Calculated properties

[LDA] ZrIr2In [Fm-3m, #225]: volume = 17 Å³/atom